DFT results

crystal	space group	system	method	surface energy [J/m2]
Sc-Zn-Al compound Sc5Zn4Al	P4/mmm	(101) face, slab thickness = 6.5 Å	GGA-PBEsol	1.66